{"compound": "ordered InP₀.₄As₀.₆", "space_group": "Imm2", "system": "neutral oxygen interstitial defect, 30-atom cell, μ_i = μ_i(pure element)", "method": "DFT (PBE)", "formation energy [eV]": -1.3}
{"compound": "HfSiC₂", "space_group": "P3m1", "system": "neutral silicon antisite on the hafnium site (site 2 of 3), 36-atom cell, μ_i = μ_i(pure element)", "method": "r2SCAN meta-GGA", "formation energy [eV]": 0.7}